Simulation summary

HSE run on Mg₃PtPd₂(110) surface (space group P4/mmm), 12.7 Å thick finished: calculated bandgap energy = 0.00 eV
r2SCAN-L run on PtAu3In2 (space group C2/m), neutral Au vacancy (12-fold site), 36-atom cell, from the pure elements (remark: doubtful: it includes the strain energy of another functional's geometry) finished: defect formation energy = -0.14 eV
r²SCAN run on Mn5Si3-type Zr₅Si₃ (space group P6₃/mcm), bismuth substitutional on zirconium (8-fold site), dopant: Bi, 5% finished: near-Fermi-level density of states (DOS, window half-width ≈ 0.4 eV) = 0.528 states/eV per atom
MN12-SX run on Mg₃CdZn₂S₆ (space group R3m) finished: calculated width of the largest electronic gap close to EF = 2.884 eV, calculated E_gap (HOMO-LUMO) = 2.884 eV